* Ca2Fe2Si2C (100) [C2/m], terminated by half a layer of Ca over C and, on the other side, terminated by half a layer of Ca over Si: r2SCAN meta-GGA mean E_surf 1.55 J m⁻², average isotropic surface stress (positive = tensile) 0.4 N/m
* perovskite-type CeRh3B (110), terminated by CeRhB over 2 Rh and, on the other side, terminated by 2 Rh over CeRhB: r2SCAN meta-GGA mean E_surf 1.99 J m⁻², average isotropic surface stress (positive = tensile) 1.3 N/m
* Ca4ZnGa3 (001) [Pmm2], terminated by Ca over Ga and, on the other side, terminated by Ca over Ga, Ga, Ca, Ca and Zn: r2SCAN meta-GGA mean E_surf 0.53 J m⁻², average isotropic surface stress (positive = tensile) 0.9 N/m
* Fe3O4 (011) [Imma], terminated by Fe over Fe and 4 O and, on the other side, terminated by Fe over 4 O: r2SCAN meta-GGA mean E_surf 1.41 J m⁻², average isotropic surface stress (positive = tensile) -3.2 N/m